Simulation summary

Within DFT-r2SCAN, AlNbO3 in #187 is found to have a G of 139 GPa and an elastic modulus (E) of 352 GPa. BaCdTe2 in #14 was studied in DFT-HSE06, where its calculated VBM–CBM gap equals 2.26 eV.